DFT results

Calculations on a surface Ti atom (bonded to 8 Si, and to Xe of the adsorbate; 0.1 Å below the adsorbate-free surface's top heavy atom) beside reacted XeF2 (split into Xe (on Ti) and 2 × F (on Ti)) on clean (001) face of TiSi$_2$ in the C54 structure (coverage 0.64 per nm²) with r2SCAN+rVV10 (remark: the thin slab distorts; the surface is metastable, as it has a lower form; other products may be lower) yield a minimum Ti–Si bond length of 2.54 Å, a largest bond length d(Ti–Si) of 2.99 Å and a surface–adsorbate Ti–Xe bond length of 3.09 Å.